Calculated properties

[DFT-r2SCAN] Hf2FeIr2CoGa2 in P-4m2 (remark: doubtful; without LO-TO splitting): maximum zone-center phonon frequency (no LO-TO splitting) = 217 cm^-1
[DFT-PBEsol] SrCd2Pt in Cmcm (remark: without LO-TO splitting): maximum zone-center phonon frequency (no LO-TO splitting) = 149 cm^-1
[MACE-MPA-0 (machine-learned potential)] AsSeO in I4/mmm (remark: without LO-TO splitting): maximum zone-center phonon frequency (no LO-TO splitting) = 394 cm^-1
[SevenNet-0 (machine-learned potential)] RuCo6Ni in P4/mmm (remark: without LO-TO splitting): maximum zone-center phonon frequency (no LO-TO splitting) = 226 cm^-1
[PET-OMat-S (machine-learned potential)] Mn2Fe3Co2 in I4mm (remark: without LO-TO splitting): maximum zone-center phonon frequency (no LO-TO splitting) = 279 cm^-1
[PET-OMat-S (machine-learned potential)] TaCu2 in Immm (remark: doubtful: it relaxed to a cell whose proportions differ from the given one's by over 8%; without LO-TO splitting): maximum zone-center phonon frequency (no LO-TO splitting) = 207 cm^-1
[PET-OMat-S (machine-learned potential)] NbV2CrN4 in Cmmm (remark: without LO-TO splitting): maximum zone-center phonon frequency (no LO-TO splitting) = 595 cm^-1
[SevenNet-0 (machine-learned potential)] YTiTa2O8 in P2 (remark: without LO-TO splitting): maximum zone-center phonon frequency (no LO-TO splitting) = 701 cm^-1
[PET-OMat-S (machine-learned potential)] Ge2Si3C2 in R3m (remark: without LO-TO splitting): maximum zone-center phonon frequency (no LO-TO splitting) = 748 cm^-1
[vdW-DF3-opt1] Hf2Pt2GaBi in P-4m2 (remark: without LO-TO splitting): maximum zone-center phonon frequency (no LO-TO splitting) = 182 cm^-1
[MACE-MPA-0 (machine-learned potential)] VNbMoRu3 in P4mm (remark: without LO-TO splitting): maximum zone-center phonon frequency (no LO-TO splitting) = 261 cm^-1
[PET-OMat-S (machine-learned potential)] PtTiGeSi in P4mm (remark: without LO-TO splitting): maximum zone-center phonon frequency (no LO-TO splitting) = 309 cm^-1
[MACE-MPA-0 (machine-learned potential)] HfPdNiAl in F-43m (remark: without LO-TO splitting): maximum zone-center phonon frequency (no LO-TO splitting) = 248 cm^-1
[MACE-MPA-0 (machine-learned potential)] Na2CoNiO4 in C2/m (remark: without LO-TO splitting): maximum zone-center phonon frequency (no LO-TO splitting) = 444 cm^-1
[PET-OMat-S (machine-learned potential)] Y3Au4As4 in Immm (remark: without LO-TO splitting): maximum zone-center phonon frequency (no LO-TO splitting) = 195 cm^-1
[MACE-MPA-0 (machine-learned potential)] Sr2Rh4NiP3 in P-4m2 (remark: without LO-TO splitting): maximum zone-center phonon frequency (no LO-TO splitting) = 324 cm^-1